DFT results

Ba3 Lu2 O11 Zn5 in F4̄3m by r2SCAN → shear modulus 46.5 GPa, Young's modulus 122 GPa, Poisson ratio 0.31, density 6.90 g/cm³, hydrostatic bulk modulus 109 GPa, universal anisotropy index 0.23